[revPBE] B2 WMo: electronic density of states near the Fermi level (within about 0.2 eV) = 0.521 states/eV per atom, average v_F = 6.242 10⁵ m/s, direction-averaged ω_p = 7.396 eV, direction-averaged ρλ = 7.336 10⁻¹⁶ Ω m²
[PBE] L12 LaPd3 (Pm-3m), -2.4% biaxial strain in the (001) plane: electronic density of states near the Fermi level (within about 0.2 eV) = 0.253 states/eV per atom, average v_F = 7.169 10⁵ m/s